First-principles data

r²SCAN run on Mg4LaY [F-43m], -3% biaxial strain in the (110) plane finished: V/N = 26.1 Å³/atom
GGA-PBEsol run on Al4 As3 Ga1 N1 P1 [#8] finished: electron band mass = 0.12 m_0
GGA-PBEsol run on Ge1 K1 Mg3 P4 Rb1 [#3], under uniaxial strain of -1.2% in the [001] direction finished: elastic strain energy = 0.320 meV per atom, longitudinal stress in uniaxial tension (+) or compression (−) = -0.356 GPa
r²SCAN run on Ti2NbB2 [P4/mbm] finished: enthalpy of formation = -0.61 eV per atom